Simulation summary

rhombohedral Ni2MnSnO6 (space group R3)
functional: r²SCAN+U
theoretical least direct gap: 1.61 eV
theoretical band gap with spin-orbit coupling: 1.43 eV